Simulation summary

crystal; symmetry; method; calculated lowest direct bandgap [eV]; calculated band-gap energy (incl. SOC) [eV]; calculated lowest direct energy gap with spin–orbit effects [eV]
SrGa2I6; R3; HSE06; 3.51; 3.31; 3.40